DFT results

Within PET-MAD-S 1.6+D3(BJ) (machine-learned potential), NaH2I (P21/m) (remark: doubtful) is found to have a wavenumber of the lowest-lying optical phonon at the Brillouin zone centre (negative if imaginary) of 37.78 cm⁻¹. Zr3Pd2Cu (Cmmm) was studied in EAM (force field) (remark: doubtful: it relaxed to a cell whose proportions differ from the given one's by over 8%), where its wavenumber of the lowest-lying optical phonon at the Brillouin zone centre (negative if imaginary) equals 29.51 cm⁻¹. Within MACE-MPA-0 (machine-learned potential), rhombohedral ZnCuSi2O6 (R3, rhombohedral) is found to have a wavenumber of the lowest-lying optical phonon at the Brillouin zone centre (negative if imaginary) of 113.3 cm⁻¹. Within PET-MAD-S 1.6 (machine-learned potential), tetragonal ScHfGa (P4/nmm, tetragonal) is found to have a wavenumber of the lowest-lying optical phonon at the Brillouin zone centre (negative if imaginary) of 68.94 cm⁻¹. tetragonal GeSi4C4Sn (I-4, tetragonal) was studied in PET-OMat-S (machine-learned potential), where its wavenumber of the lowest-lying optical phonon at the Brillouin zone centre (negative if imaginary) equals 169.8 cm⁻¹. Within GGA-PBEsol, tetragonal NbCo3Ni2 (P4/mmm, tetragonal) is found to have a wavenumber of the lowest-lying optical phonon at the Brillouin zone centre (negative if imaginary) of 103.8 cm⁻¹. Within Tersoff (force field), monoclinic Ge3Si (P21/m, monoclinic) (-2% biaxial strain in the (001) plane) is found to have a wavenumber of the lowest-lying optical phonon at the Brillouin zone centre (negative if imaginary) of 107.6 cm⁻¹. Within HSE06+D3(BJ), triclinic C7H10NO5P (P-1, triclinic) (at 2 GPa) is found to have a wavenumber of the lowest-lying optical phonon at the Brillouin zone centre (negative if imaginary) of 62.48 cm⁻¹. Within GGA-PBEsol, monoclinic Rh3Pt2Ni (C2/m, monoclinic) is found to have a wavenumber of the lowest-lying optical phonon at the Brillouin zone centre (negative if imaginary) of 103.8 cm⁻¹. Within GGA-PBEsol, tetragonal Pt8Cu (I4/mmm, tetragonal) is found to have a wavenumber of the lowest-lying optical phonon at the Brillouin zone centre (negative if imaginary) of 97.38 cm⁻¹. Within GGA-PBEsol, trigonal FrKNaP (P-3m1, trigonal) is found to have a wavenumber of the lowest-lying optical phonon at the Brillouin zone centre (negative if imaginary) of 21.93 cm⁻¹. Within GGA-PBEsol, tetragonal calcium titanium oxide (+1.5% uniaxial strain along [110]) is found to have a wavenumber of the lowest-lying optical phonon at the Brillouin zone centre (negative if imaginary) of -132.6 cm⁻¹.